First-principles data

[rev-vdW-DF2] bare Ru(0001) surface, band of the wag of NH2 bonded to two Ru (2 modes per cell) at the reacting site after the step N2H4 → NH2* + NH2* (N2H4 dissociates at its N-N bond), 1.0 nm² cell (remark: not checked against measurements; the product may have lower forms): out-of-plane IR intensity per cell = 0.0 km/mol
[rev-vdW-DF2] hydroxylated m-HfO₂(1̄11) with 2.3 terminal and 2.3 bridging OH groups per nm², band of the bend of OH bonded to two Hf (the lower in wavenumber of 2 such; one mode per cell) at the reacting site after the step O-H* + ZrCl4 → O-ZrCl3* + HCl, 1.3 nm² cell (remark: not checked against measurements; the product may have lower forms): out-of-plane IR intensity per cell = 14 km/mol
[DFT (PBEsol)] otherwise H-covered Si(110), band of the Sn-H stretch of SnH3 bonded to Si (one mode per cell) at the reacting site after the step SnH4(g) → SnH3* + H* (at two bonded surface atoms (bare Si and bare Si)), 1.3 nm² cell (remark: not checked against measurements; the product may have lower forms): out-of-plane IR intensity per cell = 0.0 km/mol
[DFT (PBEsol)] α-cristobalite SiO2(101) with 4.9 single silanols per nm², band of the Si-O stretch of OH bonded to Si (mixed with the motion of the slab's own bonds; bend of OH bonded to Si; 2 modes per cell) at the reacting site before the step O-SiMe3* + GaMe3 → O-GaMe2* + SiMe4 (earlier: SiMe3(NMe2) binds at O-H and loses NMe2 as HNMe2), 1.6 nm² cell (remark: not checked against measurements; rough, from few k-points): infrared intensity per cell, sum of the two in-plane polarizations = 170 km/mol
[DFT (PBEsol)] amorphous InGaZnO₄ surface carrying 6.9 × 10¹⁴ OH/cm², band of the symmetric Si-H stretch of SiH2 bonded to two O (one mode per cell) at the reacting site after the step O-SiH3* + H2O → O-SiH2(OH)* + H2 (earlier: SiH3(NiPr2) binds at O-H and loses NiPr2 as HNiPr2), 1.2 nm² cell (remark: not checked against measurements; one small patch, and a learned potential made the glass; the product may have lower forms): out-of-plane IR intensity per cell = 8.3 km/mol
[rev-vdW-DF2] β-Si₃N₄(0001) covered with NH₂ (6.0 nm⁻²) and NH (6.0 nm⁻²), band of the wag of CH2 bonded to two C (mixed with the bend of CH bonded to two C and Ru; the higher in wavenumber of 2 such; one mode per cell) at the reacting site after the step Ru(chd)(CO)3 → Ru(chd)(CO)2* + CO (chd = 1,3-cyclohexadiene), 1.5 nm² cell (remark: not checked against measurements; the product may have lower forms): out-of-plane IR intensity per cell = 0.0 km/mol
[rev-vdW-DF2] Si₀.₇₅Ge₀.₂₅(001)(2×1) with chemisorbed H on all spectator sites, band of the symmetric Si-H stretch of SiH3 bonded to Si (2 modes per cell) at the reacting site after the step Si2H6(g) → SiH3* + SiH3* (at the two atoms of one dimer (bare Si and bare Si)), 2.4 nm² cell (remark: not checked against measurements; the product may have lower forms): out-of-plane IR intensity per cell = 35 km/mol
[DFT (PBEsol)] bare Cu(111) surface, band of the C-O stretch of CO bonded to Mo (the higher in wavenumber of 2 such; one mode per cell) at the reacting site after the step Mo(CO)6 → Mo(CO)5* + CO*, 0.9 nm² cell (remark: not checked against measurements; the product may have lower forms): out-of-plane IR intensity per cell = 610 km/mol